{"compound": "trigonal RuRh₃Co₂ intermetallic", "space_group": "P3m1", "system": "(112̄0)-oriented surface, 7.9 Å film", "method": "MACE-MPA-0 (machine-learned potential)", "surface energy [J/m²]": 2.5}
{"compound": "orthorhombic Si₄C₃Ge", "space_group": "Pmn2₁", "system": "neutral Ge vacancy defect, 32-atom cell", "method": "optB88-vdW", "density of states within about 0.4 eV of the Fermi level [states/eV per atom]": 0.110}
{"compound": "trigonal YPdZn intermetallic", "space_group": "P31m", "system": "Zn-site Ga, 1 in 9", "method": "DFT-HSE06", "density of states within about 0.4 eV of the Fermi level [states/eV per atom]": 0.544}
{"compound": "rhombohedral La₈P₃NS₃", "space_group": "R3̄m", "system": "S-site Se, 1 in 6", "method": "DFT-HSE06", "substitution energy [eV]": 0.3}
{"compound": "ZrCoNiZn", "space_group": "F-43m", "system": "neutral Co-on-Ni antisite, 32-atom cell, from the pure elements", "method": "DFT-HSE06", "remark": "doubtful: it includes the strain energy of another functional's geometry", "formation energy [eV]": -5.9}
{"compound": "tetragonal Ti₅Zn₄Al intermetallic", "space_group": "P4/mmm", "method": "DFT-r2SCAN", "remark": "doubtful", "magnetic moment [μB per atom]": 0.4}
{"compound": "molybdenum telluride (MoTe₂)", "system": "2D sheet", "method": "MS-B86bl", "computed widest gap near the Fermi level [eV]": 1.068, "computed gap between filled and empty levels [eV]": 1.068}
{"compound": "mcbirneyite (Cu₃V₂O₈)", "system": "Cu-site B (5-fold site), 1 in 6", "method": "DFT-HSE06", "computed gap between filled and empty levels [eV]": 0.696, "net spin moment of the cell [μB]": 4, "largest spin moment on one atom [μB]": 0.754}
{"compound": "SrCaPtAl", "space_group": "R3m", "system": "(11-20) surface, 8.6 Å film", "method": "TM", "work function [eV]": 3.2}
{"compound": "monoclinic cesium gold fluoride (CsAu₂F₇)", "space_group": "C2/c", "system": "(001)-oriented surface, 6.3 Å film", "method": "DFT-HSE06", "surface energy [J/m²]": 0.1}
{"compound": "trigonal Al₂SiGeO₆", "space_group": "P31m", "method": "DFT-HSE06", "shear modulus (Hill average) [GPa]": 86.73, "Young's modulus (Hill average) [GPa]": 219.5, "energy of mixing from AlGeO3 and AlSiO3 in the P-31m structure [meV/atom]": -11.49, "Poisson's ratio (Hill average)": 0.266, "longitudinal speed of sound in a polycrystal [km/s]": 8.547, "transverse speed of sound in a polycrystal [km/s]": 4.828}
{"compound": "monoclinic sodium iron oxide (Na₄FeO₃)", "space_group": "Cc", "system": "neutral Na vacancy defect (site 1 of 4), 32-atom cell", "method": "DFT-HSE06", "largest spin moment on one atom [μB]": 3.404}